Simulation summary

Task: estimate the HSE06-D3(BJ)//r²SCAN+rVV10 result for the reaction Ga* + 3 F* + 3 Hdmae(g) → Ga vacancy + Ga(dmae)3(g) + 3 HF(g) (dmae = 2-dimethylaminoethoxide) at a top Ga atom (originally bonded to 3 F and 2 O) on (010) surface of fluorinated β-Ga2O3, 11.6 F atoms/nm² (simulation cell with a 1.37 nm² cross-section parallel to the surface) (remark: r2SCAN+rVV10 missed its lab check on which materials etch; the surface is metastable, as it has a lower form).
Answer: net reaction energy per atom removed 3.68 eV